First-principles data

With DFT-PBE, we obtain for FeNiSn2 (P6/mmm) a DOS near E<sub>F</sub> (about ±0.4 eV) of 0.693 states/eV per atom, a near-E<sub>F</sub> spin polarization of -12.16 % and a largest atomic spin magnetic moment of 2.166 μ_B.
With DFT-r2SCAN, we obtain for the (001) facet of Ag<sub>2</sub>Al<sub>3</sub> (C2/m, no. 12) (10.0 Å thin film) a DOS near E<sub>F</sub> (about ±0.2 eV) of 0.384 states/eV per atom.
Calculations on YNiSi<sub>3</sub> (Cmmm, no. 65) with DFT-PBEsol yield a DOS near E<sub>F</sub> (about ±0.2 eV) of 0.275 states/eV per atom.
With DFT (LDA), we obtain for the (11-20) facet of SrLaGe<sub>4</sub> (P6/mmm, no. 191) (6.6 Å thin film) a surface formation energy of 0.71 J/m2.
With PBE+D3(BJ), we obtain for substitutional Br on the Se site in In<sub>4</sub>Te<sub>2</sub>SeS (P3m1, no. 156) (1-in-4 replacement) a length of lattice vector a of 4.185 angstrom, a c-axis lattice parameter of 16.89 angstrom, an average distance from the dopant site to its 3 nearest neighbors of 2.874 angstrom and a volumetric strain based on volume per atom of 1.307 %.
With DFT-HSE06, we obtain for the (010) facet of In<sub>4</sub>AlAs<sub>2</sub>Sb<sub>3</sub> (Cm, no. 8) (8.9 Å thin film) a calculated minimum direct band gap of 1.625 eV.
With HSE06@PBE, we obtain for a sheet of MoSSe (Pnma, no. 62) (2L) a calculated minimum direct band gap of 2.000 eV.
With DFT-PBEsol, we obtain for CaPd3O4 (Pm-3n) a DOS near E<sub>F</sub> (about ±0.4 eV) of 0.185 states/eV per atom.
Calculations on InGaAsSb (R3m, no. 160) with DFT-PBEsol yield a DOS near E<sub>F</sub> (about ±0.4 eV) of 0.118 states/eV per atom.
Calculations on the (010) facet of In<sub>2</sub>GaAsSb<sub>2</sub> (Imm2, no. 44) (20.2 Å thin film) with DFT-PBE yield an average nearest-neighbour interatomic distance of 2.661 angstrom, a slab thickness d between the centres of the outermost atoms of 18.36 angstrom and a minimum distance between any two atoms of 2.600 angstrom.
Calculations on substitutional Cl on the C site (site 1 of 2) in W<sub>2</sub>C (P-31m, no. 162) (1-in-9 replacement) with LAK (remark: doubtful: it includes the strain energy of another functional's geometry) yield a substitution energy of 5.80 eV.
Calculations on a (001) film of KCl (with a thickness of about 12 Å) with DFT-HSE06 yield a calculated band gap E<sub>g</sub> of 6.24 eV.
Calculations on the (110) facet of ordered Ta<sub>0.5</sub>Nb<sub>0.5</sub>Ru (P4/mmm, no. 123) (8.7 Å thin film) with DFT-r2SCAN yield a DOS near E<sub>F</sub> (about ±0.2 eV) of 0.941 states/eV per atom.
With DFT-PBE, we obtain for a neutral C vacancy (next to 2 Hf and 3 Ta) in TaHfC<sub>2</sub> (P-6m2, no. 187) (32 atoms per supercell) an average outward displacement of the defect's nearest neighbors of 0.030 angstrom and a max. displacement of host atoms of 0.060 angstrom.
Calculations on LiBaPdH<sub>3</sub> (P6<sub>3</sub>/mmc, no. 194) with DFT-PBEsol yield an E<sub>form</sub> of -0.59 eV per atom.
With DFT (LDA), we obtain for the (11-20) facet of NiGe (R-3m, no. 166) (9.8 Å thin film) a vacuum work function of 4.61 eV.
With PET-OMAD-S (machine-learned potential), we obtain for substitutional Bi on the Si site in α-Pt<sub>2</sub>Si (1-in-8 replacement) (remark: doubtful) a substitution energy of 3.46 eV.
With DFT-r2SCAN, we obtain for a neutral F interstitial in cotunnite-type CaH2 (Pnma) (24-atom cell) a max. displacement of host atoms of 2.762 angstrom.
When Cu (Fm-3m) is measured, the mean surface energy is 1.725 J/m² (crystal-vapour). With DFT-r2SCAN, we obtain for the (0001) facet of hcp Cu (6.2 Å thin film) a surface formation energy of 1.59 J/m2.
Calculations on zinc-blende Si<sub>0.5</sub>Ge<sub>0.5</sub> (F-43m, no. 216) with Tersoff (force field) yield a Debye temperature Θ<sub>D</sub> from the average sound velocity of 453.0 K.
In the lab, ZnO (P63mc) shows a band gap of 3.3 eV (adamantine, 300 K). With HSE06@PBE, we obtain for wurtzite ZnO (P63mc) a calculated band gap E<sub>g</sub> of 2.56 eV.
Calculations on the (010) facet of ordered Mg<sub>0.5</sub>Zn<sub>0.5</sub>O (C2/m, no. 12) (4.5 Å thin film) with DFT-r2SCAN yield a conduction band minimum below the vacuum level of 3.93 eV.
With DFT (LDA), we obtain for the (001) facet of ordered Hf<sub>0.5</sub>Ti<sub>0.5</sub>N (Pmmn, no. 59) (5.3 Å thin film) a DOS near E<sub>F</sub> (about ±0.2 eV) of 0.385 states/eV per atom.
Calculations on the (111) surface of L12 FePd3 (Pm-3m) (6.7 Å film) with DFT-PBE yield a surface formation energy of 1.44 J/m2.
With DFT-r2SCAN, we obtain for the (11-20) facet of InAlZnO<sub>4</sub> (R3m, no. 160) (6.6 Å thin film) a conduction band minimum below the vacuum level of 4.08 eV.
With PET-OMAD-S (machine-learned potential), we obtain for substitutional Ga on the Si site in Si<sub>4</sub>Ge<sub>3</sub>C (P-43m, no. 215) (1-in-16 replacement) a substitution energy of 0.10 eV.
Calculations on the (110) facet of zinc-blende TaC (5.1 Å thin film) with DFT-PBEsol yield a calculated band gap E<sub>g</sub> of 0.00 eV.
As measured, undoped SiC (6H, P63mc) has a band gap of 3.03 eV (0 K, indirect). With WC, we obtain for a neutral interstitial O atom in moissanite-6H (SiC) (48 atoms per supercell) a calculated max. energy gap near E<sub>F</sub> of 1.448 eV and a calculated highest occupied to lowest unoccupied eigenvalue gap of 1.448 eV.
With DFT-PBEsol, we obtain for substitutional Si on the As site (site 2 of 2) in CrAsBr (R3m, no. 160) (x_Si = 6.25%) a length of lattice vector a of 7.101 angstrom, a c-axis lattice parameter of 17.06 angstrom, an average distance from the dopant site to its 3 nearest neighbors of 2.402 angstrom and a volumetric strain based on volume per atom of 0.351 %.
Calculations on the (010) facet of ordered RhSi<sub>0.5</sub>Ge<sub>0.5</sub> (Pmc2<sub>1</sub>, no. 26) (12.9 Å thin film) with PET-OMAD-S (machine-learned potential) yield a surface formation energy of 2.40 J/m2.
Calculations on the (010) surface of RhSi (P21/c) (9.2 Å film) with DFT (LDA) (remark: doubtful: it includes the strain energy of another functional's geometry) yield a surface formation energy of 2.11 J/m2.
With DFT-PBEsol, we obtain for MgCdZn<sub>2</sub>O<sub>4</sub> (Cm, no. 8) a reciprocal of the direction-averaged inverse hole effective mass of 0.523 mₑ, a G<sub>VRH</sub> of 31.97 GPa and an E<sub>Hill</sub> of 88.34 GPa.